Simulation summary

1. GaGe<sub>8</sub>Si<sub>3</sub> (P1, no. 1), middle pair: PBE (remark: doubtful) defect–defect interaction energy (negative if attractive) 0.003 eV
2. lautite (CuAsS) (Pnma), (100) surface, 11.3 Å film: r²SCAN IP 4.4 eV
3. BiSb<sub>3</sub>S<sub>2</sub>Te<sub>4</sub> (P1, no. 1), Te<sub>S</sub><sup>0</sup> (3-fold site), 30-atom cell: LDA calculated E<sub>gap</sub> (HOMO-LUMO) 0.137 eV
4. rhombohedral molybdenum(IV) sulfide, two-dimensional crystal, 3 layers: PBE+D3(BJ) electron effective mass 0.74 m0
5. layered hexagonal aluminium nitride, (0001)-oriented surface, 12.6 Å film: LDA IP 5.6 eV; vs measured: AlN (P63mc): ionisation energy = 9.5 eV (air-exposed epitaxial film, unchanged after sputter and anneal, synchrotron ARUPS)
6. Zn<sub>2</sub>MgS<sub>3</sub> (P3m1, no. 156), As<sub>S</sub> (site 5 of 6), 1 in 24: PBEsol a 3.845 angstrom, unit-cell edge length c 19.14 angstrom, mean dopant-site bond length (CN = 4) 2.492 angstrom, volume change per atom 0.650 %
7. SnPtCdLi (F-43m, no. 216), Sn<sub>Pt</sub><sup>0</sup>, 32-atom cell, from the pure elements: PBEsol defect formation enthalpy ΔH<sub>f</sub> 2.4 eV
8. ordered AlP<sub>0.5</sub>As<sub>0.5</sub> (Cm, no. 8), Ga<sub>Al</sub> (next to 1 As and 3 P), under -3.6% of biaxial strain in the (11-20) plane ({110} on the underlying cubic axes), 1 in 18: PBEsol substitutional energy 0.3 eV